TiMo3 [#71]; DFT (r2SCAN); lattice constant a 3.159 Å; lattice constant b 4.418 Å; lattice constant c 8.954 Å; density 8.923 g/cm³; mean distance to the nearest neighbour 2.695 Å; mean distance from Ti to its 14 nearest neighbours 2.910 Å
Ag2V3S6Te [P-62m], N substituting for S (4-fold site), 5.56% N; DFT (r2SCAN); lattice constant a 5.503 Å; lattice constant c 8.066 Å; change in volume per atom -0.706 %